Calculated properties

Ga3InPAs3 (Pmm2, no. 25), uniaxial strain ε = +3% along [010] | PET-OMAD-S (machine-learned potential) | total energy per atom referenced to zero strain: 5.582 meV/atom | uniaxial stress (+ tensile, − compressive): 2.523 GPa
Ge4S2SeTe (Cm, no. 8), uniaxial strain ∥ [001]: +3%, transverse dimensions constant | DFT-PBEsol | total energy per atom referenced to zero strain: 5.115 meV/atom | uniaxial stress (+ tensile, − compressive): 2.516 GPa
AgAuPt2 (C2/m, no. 12), +2.25% shear, axes [100] and [010] | PET-OMat-S (machine-learned potential) | total energy per atom referenced to zero strain: 0.577 meV/atom | shear stress τ: 0.513 GPa
Ni2GeSi (P21/m, no. 11), biaxially strained by +1.6% in the (100) plane, cell otherwise fixed | RPBE (remark: doubtful) | total energy per atom referenced to zero strain: 5.513 meV/atom
tetragonal molybdenum monoboride, biaxially strained by -2.4% in the (110) plane | PET-OMAD-S (machine-learned potential) | total energy per atom referenced to zero strain: 24.23 meV/atom | ⟨σ_∥⟩ (tension positive): -16.87 GPa
CaCu3Ti4O12 (Im-3), -0.75% biaxial strain in the (001) plane | SevenNet-0 (machine-learned potential) | total energy per atom referenced to zero strain: 1.367 meV/atom | ⟨σ_∥⟩ (tension positive): -2.846 GPa
Zn4MgO5 (Cm, no. 8), biaxially strained by -1.2% in the (100) plane | MACE-MPA-0 (machine-learned potential) | total energy per atom referenced to zero strain: 2.115 meV/atom | ⟨σ_∥⟩ (tension positive): -2.280 GPa
Ga2NP (Cm, no. 8), uniaxial strain ε = +1% along [100] | PET-OMat-S (machine-learned potential) | total energy per atom referenced to zero strain: 0.833 meV/atom | uniaxial stress (+ tensile, − compressive): 1.684 GPa
NiCoHfSi2 (I-4m2, no. 119), uniaxial strain ε = -3% along [001] | MACE-MPA-0 (machine-learned potential) | total energy per atom referenced to zero strain: 6.680 meV/atom | uniaxial stress (+ tensile, − compressive): -5.180 GPa
Rb6ClBr5 (C2/m, no. 12), biaxially strained by +1% in the (100) plane, cell otherwise fixed | DFT (r2SCAN) | total energy per atom referenced to zero strain: 0.770 meV/atom | ⟨σ_∥⟩ (tension positive): 0.409 GPa
ZnCuS2 (Pmc21, no. 26), uniaxial strain ∥ [100]: -2.25%, transverse dimensions constant | PET-OMAD-S (machine-learned potential) | total energy per atom referenced to zero strain: 2.965 meV/atom | uniaxial stress (+ tensile, − compressive): -2.326 GPa
ZnHg2S2Se (P3m1, no. 156), uniaxial strain ∥ [1-100]: -3%, transverse dimensions constant | Stillinger-Weber (force field) | total energy per atom referenced to zero strain: 7.125 meV/atom | uniaxial stress (+ tensile, − compressive): -3.112 GPa
PbGe3Se4 (Cm), +2% biaxial strain in the (010) plane | DFT-PBEsol | total energy per atom referenced to zero strain: 4.797 meV/atom | ⟨σ_∥⟩ (tension positive): 1.581 GPa
GeSi3O8 (C2/m), -3% biaxial strain in the (100) plane | rigid-ion Morse (force field) | total energy per atom referenced to zero strain: 30.52 meV/atom | ⟨σ_∥⟩ (tension positive): -19.37 GPa
Hg2Zn2S2TeSe (Pm, no. 6), biaxially strained by -1.5% in the (001) plane, cell otherwise fixed | Stillinger-Weber (force field) | total energy per atom referenced to zero strain: 5.966 meV/atom | ⟨σ_∥⟩ (tension positive): -2.578 GPa
zinc monosulfide (ZnS) (P63mc, no. 186), biaxially strained by -1.6% in the (0001) plane | DFT-PBEsol | total energy per atom referenced to zero strain: 5.564 meV/atom | ⟨σ_∥⟩ (tension positive): -2.666 GPa